DFT results

Within HSE, the (Ba_Hf + V_O) complex in monoclinic hafnium dioxide (3-fold Hf-coordinated O site, mean distance 2.08 Å, total magnetic moment 1 μB for q = -1 and 0 μB for q = -2) (remark: such energies were too low in their lab check) is found to have a vertical optical transition energy for electron ionization at q = -2 of 1.51 eV.